crystal, functional, remark, "intrinsic activation energy of the surface step, from the adsorbed reactant [eV]"
adsorbed CH3O → adsorbed CH3 + adsorbed O on θ-CuAl2(101) with Al/Cu termination, rev-vdW-DF2, this method missed its lab check, 1.44